First-principles data

LDA gives MgSc2Ir (space group P4/mmm) a density of states within about 0.2 eV of the Fermi level of 0.616 states/eV per atom and a mean Fermi velocity of 3.968 10⁵ m/s. SCAN0 predicts that Ba2H3Br (space group P-3m1, #164) has a calculated band gap of 4.0 eV. vdW-DF-cx gives HfPtSe2Te2 (space group P-3m1) a calculated band gap of 0.0 eV. PET-OMat-S (machine-learned potential) predicts that NbCr5 (space group Cmmm) has a shear modulus (Hill average) of 91.46 GPa, a Young's modulus (Hill average) of 239.0 GPa, a Poisson's ratio (Hill average) of 0.306, a longitudinal speed of sound in a polycrystal of 6.536 km/s, a transverse speed of sound in a polycrystal of 3.453 km/s and an elastic Debye temperature of 492.2 K. r2SCAN+rVV10 gives GaBN2 (space group P-6m2, #187) a volume of 13 Å³ per atom. r²SCAN gives Ru4CoIr7 (space group C2, #5) (ε_[010] = -2.4%, uniaxial) a density of states within about 0.4 eV of the Fermi level of 0.935 states/eV per atom, an energy relative to the unstrained cell of 15.85 meV/atom and a uniaxial stress, positive in tension of -15.94 GPa. GGA-PBEsol gives ordered Sr0.5Ca0.5P2 (space group C2, #5) (at a pressure of 3 GPa) a volume of 20 Å³ per atom. PET-MAD-S 1.6 (machine-learned potential) predicts that ordered CaZnS1.5Se0.5 (space group P3m1, #156) has a volume of 26 Å³ per atom.